Computed values

Ru (0001), bare, H2 adsorbed on a full inhibitor layer of methanesulfonic acid (bound by MeSO3H → CH3SO3* + ½ H2; 5.7 per nm²), simulation cell cross-section 1.57 nm² / transition-state theory on rev-vdW-DF2//r2SCAN+rVV10 (remark: r2SCAN+rVV10 missed its lab check on layers' densities and losses; the reference surface relaxed to a lower form) / Ea(molecular desorption, 250 °C) in the Arrhenius rate law 0.51 eV / log10 of the rate coefficient for molecular desorption in s⁻¹ at 150 °C 8.7 / log10 of the rate coefficient for molecular desorption in s⁻¹ at 250 °C 9.9 / log10 of the rate coefficient for molecular desorption in s⁻¹ at 350 °C 10.7 / log10 of the rate coefficient for molecular desorption in s⁻¹ at 450 °C 11.2
hexagonal La₂O₃ (space group No. 164), V_La–Hᵢ, lowest formation energy configuration for each q / DD-r2SCAN (remark: the pair may not be bound; not checked against measurements) / relaxation volume ΔV_rel of the -4 charge state, Fermi energy at the valence band edge 17.1 Å3 / relaxation volume ΔV_rel of the -4 charge state, Fermi energy at the conduction band edge 15.2 Å3 / rate of change of the formation energy with equibiaxial tensile strain in (001), charge -4, Fermi level at the top of the valence band -290 meV/% / minimum ∂E_form/∂ε over orientations, uniaxial tension along [100] with lateral relaxation, charge state -4, Fermi level at Ev -59 meV/% / formation energy change per unit tensile strain under [100] uniaxial stress, highest value over orientations, q = -4, EF at the valence band maximum -50 meV/%
Zn/Nb co-substituted wurtzite GaN with cation-site fractions of 4.17% Zn and 2.08% Nb, zero external stress, random alloy modelled by one Ga₄₅Zn₂NbN₄₈ SQS / r2SCAN+rVV10 (remark: not checked against measurements) / thickness-extensional coupling factor squared, k_t² 1.8 %
the gas-phase dissociative ionization e⁻ + SnCl4(NH3) → SnCl3(NH3) + Cl⁺ + 2 e⁻ / ωB97M-V//ωB97X-D3(BJ) (remark: not checked against measurements) / thermochemical threshold at 0 K 16.40 eV
gas-phase dissociation Ga(acac)2⁻ (rearranged) → Ga(acac) + acac⁻, acac: acetylacetonato / ωB97M-V//ωB97X-D3(BJ) (remark: not checked against measurements) / E_diss at 0 K 1.04 eV
bare (111)-oriented iridium surface, C atom (in CO; bonded to O, and to Ir of the surface; one of 2 alike) of reacted Mo(CO)6 (split into C4MoO4 (on Ir) and 2 × CO (on Ir)), surface concentration Γ = 0.98 nm⁻² / r2SCAN+rVV10 (remark: other products may be lower) / C-O bond distance 1.15 Å / r(C_ads–Ir_surf) 1.84 Å / z coordinate relative to the highest non-hydrogen atom of the slab without adsorbate 2.0 Å
monoclinic HfO₂ (space group No. 14), Si_Hf center, 1 x 10^20 uncharged defects per cm³, silicon relaxed away from the ideal site / PBEsol (partly with r2SCAN force constants) + T-matrix and Boltzmann transport (remark: the same calculation in r2SCAN missed its lab check; the host's anharmonic force constants fit less well than usual; rough, as an atom is too loosely held to be harmonic) / mean defect scattering rate of 1.5 THz phonons 53 ns⁻¹ / mean defect scattering rate of 2 THz phonons 46 ns⁻¹ / mean defect scattering rate of 3 THz phonons 87 ns⁻¹ / mean defect scattering rate of 4 THz phonons 100 ns⁻¹ / mean defect scattering rate of 6 THz phonons 110 ns⁻¹ / mean defect scattering rate of 8 THz phonons 130 ns⁻¹
Si–O bond cleavage in SiF₃-OSi(OH)₂F (a cluster model of SiO₂) by HF₂⁻ in aqueous solution, 3 extra explicit H2O, [etchant] = 1 M, associative pathway / ωB97M-V/C-PCM//B3LYP-D4 (remark: this method missed its lab check; in ωB97M-V/SMD it lies below a neighboring minimum, so is no barrier from that side) / relative Gibbs energy of the third transition state (hydrogen transfer, 25 °C, separated reactants = 0) -45.4 kJ/mol
Si(100)-(2×1), with one H on each dimer atom, reaction Si-H* + RuCpEt(CO)2 → Si-Ru(C5H5)(CO)2* + C2H6 (RuCpEt(CO)2 = dicarbonyl(cyclopentadienyl)(ethyl)ruthenium), 1.18 nm² cell, gas at 10 Pa / transition-state theory on HSE06-D3(BJ)//r2SCAN+rVV10 (remark: r2SCAN+rVV10 missed its lab check on sticking probabilities; a lower path may exist; with estimated vibrations) / log10 of the first-order rate constant for reaction of the adsorbed species, in s⁻¹, at 250 °C -5.4
atomic F adsorbed on Al-terminated RuAl(100) precovered with 4.7 I per nm², 1.07 nm² cell / rev-vdW-DF2 / shortest F–Al bond length between adsorbate and surface 1.70 Å
isolated neutral As–Hf diatomic system, lowest-energy state found, classical scattering from the repulsive branch, Hf incident on As at rest, as a function of laboratory energy / scalar-relativistic r2SCAN (remark: not checked against measurements) / cross-section for nuclear stopping at an energy of 338 eV 656 eV Å² / cross-section for nuclear stopping at an energy of 1015 eV 1260 eV Å² / cross-section for nuclear stopping at an energy of 3382 eV 2360 eV Å² / cross-section for nuclear stopping at an energy of 10147 eV 3980 eV Å²
wurtzite GaN with Ca on 4.17% of the cation sites and Ti on 4.17% of the cation sites, stress-free, one quasi-random Ga44Ca2Ti2N48 cell, single domain / r2SCAN (remark: not checked against measurements) / 33 component of the piezoelectric stress tensor e 0.82 C m⁻² / 31 component of the piezoelectric stress tensor e -0.39 C m⁻² / 15 component of the piezoelectric stress tensor e -0.27 C m⁻² / effective piezoelectric stress coefficient e31,f of a clamped film -0.63 C m⁻²
gas-phase dissociative ionization e⁻ + AlBr3(NCMe) → AlBr3⁺ + MeCN + 2 e⁻, NCMe: acetonitrile / ωB97M-V//ωB97X-D3(BJ) (remark: not checked against measurements) / thermochemical threshold at 0 K 11.61 eV
reactant complex of the gas-phase protolysis Cu(iPr-amd) + N2H4 → Cu(NH2NH) + HiPr-amd, singlet; HiPr-amd: N,N'-diisopropylacetamidine, iPr-amd: N,N'-diisopropylacetamidinate / PBE0-D3(BJ)//ωB97X-D3(BJ) (remark: not checked against measurements) / ΔH_298 with respect to the isolated reactants -131.1 kJ/mol
elementary step SiCl₄* → SiCl₃* + Cl* on the Si-terminated (210) surface of HfSi (cell with b < c < a) / rev-vdW-DF2 (remark: this method missed its lab check; the saddle is mainly another motion than the bond's breaking) / activation energy from the adsorbed reactant 0.23 eV / transition-state level on the energy profile, with the gas-phase reactant as zero -0.41 eV
polar orthorhombic (Pca21) ZrO₂, (111) film, equibiaxial strain +2% (tensile positive) / r2SCAN+rVV10 (remark: not checked against measurements) / mean static relative permittivity at constant strain 27.7 / ε⊥ (static, normal to the film plane, fixed strain) 26.5 / mean optical dielectric constant 5.05 / static dielectric tensor component ε11 at fixed strain, with 1 along the long axis a 22.4 / constant-strain static dielectric constant, b-axis component 30.0 / εc at fixed strain (static, polar axis) 30.6